{"formula": "orthorhombic O4Sr", "sg": "Immm", "xc": "r²SCAN", "density [g/cm³]": 3.60, "energy above competing phases [meV/atom]": 159, "cohesive energy [eV/atom]": 3.74, "states at Fermi level [per eV per atom]": 0.36}
{"formula": "rhombohedral Br3RhTe6", "sg": "R-3c", "case": "spin-restricted", "xc": "PBE", "density [g/cm³]": 5.92, "cohesive energy [eV/atom]": 2.71}